DFT results

r2SCAN+rVV10 predicts that the reaction PH3(g) → PH2* + H* (dissociative adsorption) at the two atoms of one dimer (bare Si and bare Si) on bromine-passivated (2×1) reconstruction of the silicon (001) surface, outside the reaction site (2.36 nm² surface cell) has a ZPE shift of the forward reaction barrier, from the adsorbed state of -0.10 eV, a ZPE correction to the transition state energy, referenced to the separated reactants of 0.01 eV, a zero-point vibrational energy (ZPVE) correction to the adsorption energy of the reactant before it reacts of 0.11 eV and a zero-point correction to ΔE_rxn, from the separated reactants to the product of 0.06 eV.